## ordered Ga0.5Al0.5N in No. 31, (100) surface plane, 4.8-Å-thick slab
DFT-PBE results
VBM depth below vacuum: 5.45 eV